DFT results

Crystal  Space group  Theory  Result
Nb3SeI6Br  P3m1  r²SCAN+rVV10 shifted to the HSE06 gap  ordinary index n_o at 589 nm (E ⊥ c) 3.25; index of refraction along c at a wavelength of 589 nm 2.22
Mg₃₀MnSnO₃₂  P4/mmm  r²SCAN+U shifted to the HSE06 gap  ordinary index n_o at 589 nm (E ⊥ c) 1.85; index of refraction along c at a wavelength of 589 nm 1.88
CuCd2(AsO4)2  P-1  r²SCAN shifted to the HSE06 gap  refractive index at 589 nm at 27° to the c axis 1.76; index of refraction at 589 nm along a principal axis tilted 32° from b 1.85; index of refraction at 59° to the a-axis for a wavelength of 589 nm 1.88
BaAl₂(CO₃)₂(OH)₄·3H₂O  P-1  r²SCAN+rVV10 shifted to the HSE06 gap  refractive index at 589 nm normal to the ac plane 1.54; n(589 nm) nearly ⊥ bc 1.62; refractive index at 589 nm at 5° to the c axis 1.63
Cs₂PO₃F  Pnma  r²SCAN shifted to the HSE06 gap  n_a(589 nm) 1.56; RI at 589 nm (along b) 1.58; index of refraction along c at a wavelength of 589 nm 1.58
Pr3UO6Cl3  P63/m  r²SCAN shifted to the HSE06 gap  ordinary index n_o at 589 nm (E ⊥ c) 2.14; index of refraction along c at a wavelength of 589 nm 2.19
SrCO₃  P2₁/m  r²SCAN shifted to the HSE06 gap  refractive index at 589 nm at 21° to the c axis 1.51; index of refraction at 589 nm along a principal axis tilted 8° from b 1.69; index of refraction at 40° to the a-axis for a wavelength of 589 nm 1.70
BaSrGaGeN  P2₁/m  r²SCAN+rVV10 shifted to the HSE06 gap  refractive index at 589 nm at 7° to the c axis 3.08; RI at 589 nm (along b) 3.51; n(589 nm) nearly ⊥ bc 3.44